Calculated properties

Compound	Case	Method	Remark	Bond dissociation energy at 0 K [eV]
removal of CF from gaseous C₃F₃ to leave CF₂C	parent molecule: trifluoropropargyl radical	r2SCAN-D4//ωB97X-D3(BJ)	not checked against measurements	5.86
Br atom loss from gaseous SiH₂BrI to form SiH₂I	-	PBE0-D3(BJ)//ωB97X-D3(BJ)	not checked against measurements	3.79
gas-phase dissociation IrMe(CO)4 → Ir(CO)4 + CH3	-	B2GP-PLYP-D3(BJ)//ωB97X-D3(BJ)	not checked against measurements	2.38
gas-phase dissociation GaH2(OMe) → GaH(OMe) + H	-	r2SCAN-D4//ωB97X-D3(BJ)	not checked against measurements	3.23
gas-phase dissociation SnMe3(vinyl) → SnMe3 + C2H3	-	CCSD(T)//ωB97X-D3(BJ)	not checked against measurements	3.37
I atom loss from gaseous CCl₃I to form CCl₃	-	r2SCAN-D4//ωB97X-D3(BJ)	not checked against measurements	1.41
H atom loss from gaseous GeH₃(SH) to form GeH₂(SH)	-	ωB97M-V//ωB97X-D3(BJ)	not checked against measurements	3.41
gas-phase dissociation Ir(Me-amd)(C2H4) → Ir(C2H4) + Me-amd	Me-amd: N,N'-dimethylacetamidinato	PBE0-D3(BJ)//ωB97X-D3(BJ)	not checked against measurements	3.59
H atom loss from gaseous H₂O to form OH	-	B2GP-PLYP-D3(BJ)//ωB97X-D3(BJ)	not checked against measurements	4.93
the gas-phase dissociation MoO2Cl(OEt) → MoO2Cl + OEt	-	CCSD(T)//ωB97X-D3(BJ)	not checked against measurements; some of this molecule's thresholds have a large triples correction; a structure keeps a stray imaginary mode	4.28
gas-phase dissociation W(vinyl)Cl5 → W(vinyl)Cl4 + Cl	-	r2SCAN-D4//ωB97X-D3(BJ)	not checked against measurements	2.17
reaction LiH(g) → Li(g) + H(g)	-	CCSD(T)//ωB97X-D3(BJ)	not checked against measurements	2.40
gas-phase dissociation Si(NEt2)(OMe)2 → Si(OMe)2 + NEt2	-	PBE0-D3(BJ)//ωB97X-D3(BJ)	not checked against measurements	1.93
Cl atom loss from gaseous CHFCl₂ to form CHFCl	-	CCSD(T)//ωB97X-D3(BJ)	not checked against measurements	3.41
F atom loss from gaseous SeOF₄ to form SeOF₃	-	CCSD(T)//ωB97X-D3(BJ)	not checked against measurements	3.28
Cl atom loss from gaseous MgClBr to form MgBr	-	r2SCAN-D4//ωB97X-D3(BJ)	not checked against measurements	4.66
gas-phase dissociation AlMe2(hfac) → AlMe2 + hfac	hfac: hexafluoroacetylacetonato	r2SCAN-D4//ωB97X-D3(BJ)	not checked against measurements	5.88
the gas-phase dissociation Al(tBu) → Al + tBu	-	CCSD(T)//ωB97X-D3(BJ)	not checked against measurements	2.50
H atom loss from gaseous BH₃(NH₃) to form BH₂(NH₃)	-	PBE0-D3(BJ)//ωB97X-D3(BJ)	not checked against measurements	4.15
gas-phase dissociation SiMe3F → SiMe2F + CH3	-	PBE0-D3(BJ)//ωB97X-D3(BJ)	not checked against measurements	3.90
gas-phase dissociation CH3CO → CH2=C=O + H	parent molecule: acetyl radical	r2SCAN-D4//ωB97X-D3(BJ)	not checked against measurements	1.78
removal of H₂O from gaseous GaCl₃(OH₂) to leave GaCl₃	-	PBE0-D3(BJ)//ωB97X-D3(BJ)	not checked against measurements	0.77
the gas-phase dissociation BClI → BI + Cl	-	r2SCAN-D4//ωB97X-D3(BJ)	not checked against measurements	4.11
removal of OH from gaseous NbO(OH)₂ to leave NbO(OH)	-	r2SCAN-D4//ωB97X-D3(BJ)	not checked against measurements	5.26